Calculated properties

formula; system; method; remark; impurity-induced excess boundary resistance (resistance × area) [fΩ m²]; area-specific resistance [fΩ m²]; mean probability of electron backscattering at the interface [%]; Landauer–Büttiker conductance per unit area [×10¹⁵ S/m²]
Zn at the [1-10]-tilt Σ3 (111) symmetric grain boundary in bcc Mo; dopant on Mo site, 5.82 dopant atoms/nm²; PBEsol + Landauer transport; "the same calculation in r2SCAN missed its lab check on pure metals' clean boundaries; the solute changed the boundary's structure; the functionals differ widely on the added resistance; may not be converged; the boundary changed form in its last relaxation"; 0.010; 0.783; 49.4; 0.6316
O at the Σ13 (320)[001] symmetric tilt grain boundary in fcc Cu; interstitial, 4.34 solute atoms per nm²; LAK + Landauer transport; "the same calculation in r2SCAN missed its lab check on pure metals' clean boundaries; the solute changed the boundary's structure; may not be converged"; 0.638; 0.759; 46.9; 0.6178
Ti at a (11-24)[1-100] STGB in hcp Ru; dopant on Ru site, 3.1 dopant atoms/nm²; r²SCAN + Landauer transport; "this method missed its lab check on pure metals' clean boundaries; may not be converged"; -0.048; 0.695; 55.0; 0.7919